Simulation summary

a mean-field microkinetic model on optB88-vdW//rev-vdW-DF2 (worse than guessing on published processes) gives thermal ALD of MoSi2 on Mo/Si-terminated tetragonal MoSi2(110) from Mo((CH3)3CN)2(N(CH3)2)2, then SiH3N(CH3)2 (doses: 10 Pa for 2 s then 100 Pa for 10 s, with 5 s purges) (remark: this model missed its lab check; growth from the precursor alone may be false; the model has no sink for the precursor's carbon, so any that stays limits growth; saturation is unsure, as dense layers rebuild the surface; no growth of MoSi2, with solid C favoured; that may be false, as this functional puts deposition too far uphill) a net number of Mo atoms deposited per unit area per cycle at 300 °C of 0.00 atoms/nm², a net number of Si atoms deposited per unit area per cycle at 300 °C of 0.00 atoms/nm², a net number of Mo atoms deposited per unit area per cycle at 400 °C of 0.00 atoms/nm² and a net number of Si atoms deposited per unit area per cycle at 400 °C of 0.00 atoms/nm². a mean-field microkinetic model on rev-vdW-DF2 (worse than guessing on published processes) predicts that thermal ALD of Mo<sub>5</sub>Si<sub>3</sub> on its own Si-terminated (110) face with Mo(N(CH<sub>3</sub>)<sub>2</sub>)4 in the first half-cycle and SiH<sub>3</sub>Cl in the second (doses: 10 Pa for 2 s then 100 Pa for 10 s, with 5 s purges) (remark: this model missed its lab check; growth from the precursor alone may be false; the model has no sink for the precursor's carbon, so any that stays limits growth; saturation is unsure, as dense layers rebuild the surface; no growth of Mo5Si3, with solid C favoured; that may be false, as this functional puts deposition too far uphill; the precursor alone deposits more if its residues can form a compound; not yet steady) has a net number of Mo atoms deposited per unit area per cycle at 400 °C of 0.13 atoms/nm² and a net number of Si atoms deposited per unit area per cycle at 400 °C of 0.26 atoms/nm².